## half-Heusler TaIrSn
r2SCAN meta-GGA results
bulk modulus: 199 GPa

## SrAg2S2 (P-3m1)
DFT-LDA results
bulk modulus: 75 GPa

## TiRu2RhAl2 (P4mm)
DFT (PBEsol) results
bulk modulus: 221 GPa

## ZrTi3Ta4Si4 (Amm2)
PET-OMAD-S (machine-learned potential) results
bulk modulus: 155 GPa

## RhNiAl2 (Pmma)
SevenNet-l3i5 (machine-learned potential) results
bulk modulus: 185 GPa

## SrSnSSe (Pmm2)
DFT (PBEsol) results
bulk modulus: 44 GPa

## Sc6Cu4AlIn (I4/mmm)
PET-OMAD-S (machine-learned potential) results
bulk modulus: 83 GPa

## ZrTiLiIn (P4mm)
MACE-MPA-0 (machine-learned potential) results
bulk modulus: 68 GPa

## AuInTe2 (I-42d)
DFT (PBEsol) results
bulk modulus: 50 GPa

## LaZnCd (P6_3/mmc)
HSE06 hybrid DFT results
bulk modulus: 47 GPa

## Zn2Si (Fm-3m)
DFT (PBEsol) results
bulk modulus: 85 GPa

## InSiP (R3m)
DFT (PBEsol) results
bulk modulus: 72 GPa

## MnNiSi4 (P4/mmm)
HSE06 hybrid DFT results
bulk modulus: 187 GPa

## SrAl2SiSn (P3m1)
PET-OMAD-S (machine-learned potential) results
bulk modulus: 47 GPa

## ZrTi2Co6Sn3 (Immm)
PET-OMat-S (machine-learned potential) results
bulk modulus: 150 GPa

## YGe2NbO8 (I-4)
PET-MAD-S 1.6+D3(BJ) (machine-learned potential) results
bulk modulus: 207 GPa